## cadmium phosphorus triselenide (space group C2/m)
r2SCAN+rVV10 shifted to the HSE06 gap results
static index of refraction (electronic only): 2.66
electronic dielectric constant: 7.09
optical constant n at 589 nm: 2.89
zero-frequency electronic birefringence Δn(0): 0.334
Δn(589 nm): 0.440
photon energy at which the direct absorption coefficient reaches 1 μm⁻¹: 2.83 eV

## C11H11CaNO7 (space group P-1)
r2SCAN+rVV10 shifted to the HSE06 gap results
static index of refraction (electronic only): 1.73
electronic dielectric constant: 2.99
optical constant n at 589 nm: 1.79
zero-frequency electronic birefringence Δn(0): 0.300
Δn(589 nm): 0.327
Abbe's number: 13

## CsAgLaBr$_6$ (space group C2)
r2SCAN+rVV10 shifted to the HSE06 gap results
static index of refraction (electronic only): 1.98
electronic dielectric constant: 3.93
optical constant n at 589 nm: 2.35
zero-frequency electronic birefringence Δn(0): 0.417
Δn(589 nm): 1.256
photon energy at which the direct absorption coefficient reaches 1 μm⁻¹: 1.32 eV

## C$_2$H$_2$O$_4$·2H$_2$O (space group P2$_1$/c)
r2SCAN+rVV10 shifted to the HSE06 gap results
static index of refraction (electronic only): 1.56
electronic dielectric constant: 2.42
optical constant n at 589 nm: 1.57
zero-frequency electronic birefringence Δn(0): 0.092
Δn(589 nm): 0.096
Abbe's number: 58